Simulation summary

At the r2SCAN meta-GGA level, monoclinic RaNiMn2O6 [C2/m] shows a formation energy per atom of -2.14 eV per atom.
According to DFT (PBE), bcc selenium has a formation energy per atom of 0.59 eV per atom. When Se (amorphous) is measured, the formation enthalpy is 1.2 kcal/mol (298 K, glassy).
At the PBE+U level, monoclinic LiCrVO3 [C2] shows a formation energy per atom of -2.27 eV per atom.
According to DFT-LDA, WC-type VN [P-6m2] has a formation energy per atom of -1.59 eV per atom. In the lab, VN (Fm-3m) shows a formation enthalpy of -52 kcal/mol (298 K).
At the HSE06 hybrid DFT level, Li2Sr2W3O12 [R32] shows a formation energy per atom of -2.41 eV per atom.
According to r²SCAN+rVV10, CsCdAuS2 [Cmme] has a formation energy per atom of -0.88 eV per atom.
According to r2SCAN meta-GGA, monoclinic Y2NCl3 [C2/c] has a formation energy per atom of -2.46 eV per atom.
At the r2SCAN meta-GGA level, Sc3TiCu2Si3 [Amm2] shows a formation energy per atom of -0.67 eV per atom.